First-principles data

With r2SCAN, we obtain for Pt3Cd [Pm-3m] (on the lattice of Pt3In) (remark: doubtful) a density of states within about 0.2 eV of the Fermi level of 0.946 states/eV per atom and a mean Fermi velocity of 4.187 10⁵ m/s.
Calculations on rhombohedral Lu4O9Sr3 [R3, No. 146] with r2SCAN yield a density of 7.497 g/cm³, a mean distance to the nearest neighbour of 2.228 Å, a lattice constant a of 5.862 Å, a lattice constant c of 24.71 Å and a mean distance from Sr to its 3 nearest neighbours of 2.489 Å.